Computed values

The (001) face of Nb4InTe4Se4 in F-43m (11.0 Å film) was studied in DFT-HSE06 (remark: doubtful: it includes the strain energy of another functional's geometry), where its surface energy γ equals 0.2 J m-2.
The (001) face of Mn5Fe2 in C2/c (12.5 Å film) was studied in PET-OMat-S (machine-learned potential), where its surface energy γ equals 3.0 J m-2.
Within DFT-PBEsol, the (10-10) surface of Y2ZrZn3 in P-3m1 (12.6 Å film) is found to have a surface energy γ of 1.4 J m-2.
Within DFT (LDA), the (100) face of In3P2As in Pmn21 (10.5 Å film) (remark: doubtful: it includes the strain energy of another functional's geometry) is found to have a surface energy γ of 0.8 J m-2.
Within DFT-HSE06, the (110) face of Ti2MoCu in P4/mmm (8.9 Å film) (remark: doubtful: it includes the strain energy of another functional's geometry) is found to have a surface energy γ of 2.2 J m-2.
The (10-10) face of Ta2Ni3Al in P63/mmc (4.2 Å film) was studied in DFT-PBEsol, where its surface energy γ equals 2.8 J m-2.
The (001) face of MgHf5Ir6 in Immm (13.0 Å film) was studied in HSEsol (remark: doubtful: it includes the strain energy of another functional's geometry), where its surface energy γ equals 2.4 J m-2.
The (010) face of TiW3 in Immm (4.4 Å film) was studied in EAM (force field), where its surface energy γ equals 2.1 J m-2.
The (010) surface of ScHf2Zr3N6 in C2/m (14.4 Å film) was studied in vdW-DF-cx (remark: doubtful: it includes the strain energy of another functional's geometry), where its surface energy γ equals 3.4 J m-2.
The (010) surface of BaAg2HfSe4 in I222 (11.4 Å film) was studied in SCAN (remark: doubtful: it includes the strain energy of another functional's geometry), where its surface energy γ equals 0.2 J m-2.
The (11-20) face of CaMg5As4 in P-3m1 (6.4 Å film) was studied in HISS (remark: doubtful: it includes the strain energy of another functional's geometry), where its surface energy γ equals 0.9 J m-2.
Within PET-MAD-S 1.6 (machine-learned potential), the (11-20) surface of HfPo in P63/mmc (9.3 Å film) is found to have a surface energy γ of 0.7 J m-2.
Within PET-OMat-S (machine-learned potential), the (100) face of RuRhNi2 in I-4m2 (5.4 Å film) is found to have a surface energy γ of 2.5 J m-2.
Within DFT-HSE06, the (001) surface of Mg2SiO4 in Fddd (8.1 Å film) is found to have a surface energy γ of 1.2 J m-2.
Within r2SCAN+rVV10, the (100) face of TaCo4Al3 in I4/mmm (10.2 Å film) (remark: doubtful: it includes the strain energy of another functional's geometry) is found to have a surface energy γ of 2.7 J m-2.
The (110) face of CrPd4Au4 in I4/mmm (11.9 Å film) was studied in BEEF-vdW (remark: not the ground state; doubtful: it includes the strain energy of another functional's geometry), where its surface energy γ equals 1.0 J m-2.